Calculated properties

When a suspended (100)-oriented film, 0.66 nm in thickness, of Ta in Im$\bar{3}$m, #229 (4 ML, T = 300 K, I ∥ [011]) is calculated with PBEsol on rescaled r2SCAN geometries (remark: not checked against measurements), the G$_{ball}$/W (ΔE$_F$ = -0.2 eV) is 9.07 G₀/nm, the G$_{ball}$/W (ΔE$_F$ = -0.1 eV) is 8.47 G₀/nm, the G$_{ball}$/W (ΔE$_F$ = +0.1 eV) is 8.21 G₀/nm and the G$_{ball}$/W (ΔE$_F$ = +0.2 eV) is 10.3 G₀/nm.